Task: estimate the ωB97X-D3(BJ) result for the pre-reaction complex of the gas-phase ligand exchange InHF$_{2}$ + AlH$_{3}$ → InH$_{2}$F + AlH$_{2}$F (S = 0).
Answer: entropy change from the isolated reactants at 298 K and 1 bar -145.4 J/(mol K), In–Al distance for the extra bond between the two reactants 2.69 Å, Mayer bond order for the additional inter-reactant In-Al bond 0.34, H–Al distance for the extra bond between the two reactants 1.77 Å, Mayer bond order for the additional inter-reactant H-Al bond 0.51 and Hirshfeld partial charge summed over the first reactant's atoms -0.04 e